Simulation summary

ordered Mg0.5Cd0.5Se (Pc) | PBEsol | average volume per atom: 25.7 Å3/atom
VRb2F4 (I4/mmm), -1% equibiaxial strain in (001) | r2SCAN | total magnetic moment per atom: 0.00 Bohr magnetons per atom